a free-standing (100) film of 8 cation layers cut from tetragonal (P42/nmc) ZrO2, indexed on a 3.6 × 3.6 × 5.2 Å cell, with 1 × (O replaced by NH) on each face per 37 Å² cell by LDA on r2SCAN+rVV10 geometries (remark: not checked against measurements; it may have no barrier to the lower form; sensitive to the arrangement of H; only metastable) -> vacuum-level difference ΔE$_{vac}$ between the two sides (absolute value) 0.00 eV
isolated slab with 6 metal-atom layers built from bulk non-polar Pbcn HfO$_{2}$ in the (100) orientation, indexed on a 4.9 × 5.7 × 5.2 Å cell, with 1 HF taken up on each face per 30 Å² cell by LDA on r2SCAN+rVV10 geometries (remark: not checked against measurements; sensitive to the arrangement of H) -> vacuum-level difference ΔE$_{vac}$ between the two sides (absolute value) 0.01 eV
a free-standing (010) film of 6 cation layers cut from monoclinic (P21/c) Hf0.5Zr0.5O2, Hf and Zr in alternate planes, with 2 HCl taken up on each face per 27 Å² cell by r2SCAN on r2SCAN+rVV10 geometries (remark: not checked against measurements; sensitive to the arrangement of H) -> vacuum-level difference ΔE$_{vac}$ between the two sides (absolute value) 0.01 eV
free-standing α-Ga$_{2}$O$_{3}$ in the corundum structure (R-3c, (0001) slab, thickness = 6 cation layers), indexed on a 5.0 × 5.0 × 13.4 Å cell, with 1 HF taken up on each face per 22 Å² cell by LDA on r2SCAN+rVV10 geometries (remark: not checked against measurements; sensitive to the arrangement of H) -> vacuum-level difference ΔE$_{vac}$ between the two sides (absolute value) 0.00 eV
unsupported MgO(100) film (NaCl structure, Fm-3m, 8 cation layers), 2×2 cell, with 2 H2O taken up on each face per 35 Å² cell by r2SCAN+rVV10 (remark: not checked against measurements; sensitive to the arrangement of H) -> vacuum-level difference ΔE$_{vac}$ between the two sides (absolute value) 0.01 eV, ionisation potential shift relative to the clean slab (measured from the bulk valence band maximum, averaged over the two faces) 0.18 eV
free-standing rutile (P42/mnm) TiO$_{2}$(110) slab with 4 cation layers, 2×1 cell, with 4 H2O taken up on each face per 38 Å² cell by r2SCAN on r2SCAN+rVV10 geometries (remark: not checked against measurements; some molecules are loosely bound and turn easily; sensitive to the arrangement of H) -> vacuum-level difference ΔE$_{vac}$ between the two sides (absolute value) 0.00 eV
free-standing rutile (P42/mnm) SnO$_{2}$(100) slab with 6 cation layers, 2×1 cell, with 2 HCl taken up on each face per 30 Å² cell by LDA on r2SCAN+rVV10 geometries (remark: not checked against measurements; sensitive to the arrangement of H) -> vacuum-level difference ΔE$_{vac}$ between the two sides (absolute value) 0.00 eV
free-standing rutile (P42/mnm) GeO$_{2}$(110) slab with 4 cation layers, 2×1 cell, with 2 H2O taken up on each face per 36 Å² cell by r2SCAN+rVV10 (remark: not checked against measurements; sensitive to the arrangement of H) -> vacuum-level difference ΔE$_{vac}$ between the two sides (absolute value) 0.00 eV, ionisation potential shift relative to the clean slab (measured from the bulk valence band maximum, averaged over the two faces) -1.55 eV
free-standing α-Al$_{2}$O$_{3}$ in the corundum structure (R-3c, (01-12) slab, thickness = 8 cation layers), indexed on a 4.8 × 4.8 × 13.0 Å cell, with 2 HF taken up on each face per 24 Å² cell by r2SCAN on r2SCAN+rVV10 geometries (remark: not checked against measurements; sensitive to the arrangement of H) -> vacuum-level difference ΔE$_{vac}$ between the two sides (absolute value) 0.00 eV